r2SCAN meta-GGA predicts that Nb4W2Ta3 in P-3m1 (remark: doubtful: the result may have an error that comes from the set-up or the analysis) has a mean distance from the Ta site to its first shell of neighbours of 2.975 Å.